First-principles data

Compound	Symmetry	Method	Electron band mass [m0]
orthorhombic GeSiO<sub>4</sub>	Fdd2, orthorhombic	MS0	0.49
Cs2SrSnGeS4	Cm	mBEEF	0.54